Calculated properties

a-Si$_{0.7}$P$_{0.2}$Al$_{0.05}$Ge$_{0.05}$O$_{x}$ by r2SCAN with HSE06's shift (remark: a learned potential made the glass) => computed Tauc gap 6.742 eV, refractive index at 633 nm 1.493
a-Ge$_{0.68}$Si$_{0.17}$Al$_{0.15}$O$_{x}$ by r2SCAN with HSE06's shift (remark: a learned potential made the glass) => computed Tauc gap 4.912 eV, refractive index at 633 nm 1.602
amorphous Si51B32Ge17 oxide by r2SCAN with HSE06's shift (remark: a learned potential made the glass) => computed Tauc gap 6.482 eV, refractive index at 633 nm 1.488
amorphous Al69B31 oxynitride with 28% N by r2SCAN with HSE06's shift (remark: a learned potential made the glass) => computed Tauc gap 5.289 eV, refractive index at 633 nm 1.754
amorphous Ta39Al37Zr24 oxide by r2SCAN with HSE06's shift (remark: a learned potential made the glass) => computed Tauc gap 4.874 eV, refractive index at 633 nm 1.981
amorphous hafnium zirconium silicon oxide (Zr/(Hf+Zr+Si) = 0.31, Si/(Hf+Zr+Si) = 0.17) by r2SCAN with HSE06's shift (remark: a learned potential made the glass) => computed Tauc gap 5.458 eV, refractive index at 633 nm 2.018
a-Hf-Si-O-N (cation ratio Hf:Si = 77:23, N/(N+O) = 0.25) by r2SCAN with HSE06's shift (remark: a learned potential made the glass) => computed Tauc gap 4.189 eV, refractive index at 633 nm 2.149
a-Al-B-O-N (cation ratio Al:B = 62:38, N/(N+O) = 0.49) by r2SCAN with HSE06's shift (remark: a learned potential made the glass) => computed Tauc gap 4.633 eV, refractive index at 633 nm 1.825
a-La$_{0.63}$Si$_{0.28}$Hf$_{0.09}$O$_{x}$ by r2SCAN with HSE06's shift (remark: a learned potential made the glass) => computed Tauc gap 5.563 eV, refractive index at 633 nm 1.918
amorphous titanium tellurium oxide (Ti/(Ti+Te) = 0.29) by r2SCAN with HSE06's shift (remark: a learned potential made the glass) => computed Tauc gap 3.662 eV, refractive index at 633 nm 2.218
amorphous B55Ge23P22 oxide by r2SCAN with HSE06's shift (remark: a learned potential made the glass) => computed Tauc gap 5.936 eV, refractive index at 633 nm 1.531
amorphous Ge18Te58Se24 by r2SCAN with HSE06's shift (remark: a learned potential made the glass; this method failed a lab check: Tauc gap, between like materials) => computed Tauc gap 0.852 eV
amorphous hafnium silicon oxide (Si/(Hf+Si) = 0.32) by r2SCAN with HSE06's shift (remark: a learned potential made the glass) => computed Tauc gap 5.667 eV, refractive index at 633 nm 1.910
a-Hf-La-O-N (cation ratio Hf:La = 89:11, N/(N+O) = 0.05) by r2SCAN with HSE06's shift (remark: a learned potential made the glass) => computed Tauc gap 4.716 eV, refractive index at 633 nm 2.122
amorphous Ge25Ga19Se46Te10 by r2SCAN with HSE06's shift (remark: a learned potential made the glass; this method failed a lab check: Tauc gap, between like materials) => computed Tauc gap 1.149 eV
amorphous La64Si18Zr18 oxide by r2SCAN with HSE06's shift (remark: a learned potential made the glass) => computed Tauc gap 5.324 eV, refractive index at 633 nm 1.995